Within r2SCAN+rVV10, the band of the symmetric Ge-H stretch of GeH2 bonded to two Ge (one mode per cell) at the reacting site after the step Ge2H6(g) → Ge2H5* + H* (at the two atoms of one dimer (bare Ge and bare Ge)) on otherwise H-covered Si(001)-2×1 (2.4 nm² cell) (remark: the product may have lower forms) is found to have a mean bond distance of the stretching bonds of 1.533 Å and a bond-parallel Cartesian force constant k_∥ between the two bonded atoms of 15.6 eV/Å².
Within RPBE//rev-vdW-DF2, *CH3N(CH2)CH2CH2N → *CH2N(CH2)CH2CH2N + *H on Ni2Al3(10-11) (Al-terminated) is found to have an activation energy from the adsorbed reactant of 1.76 eV.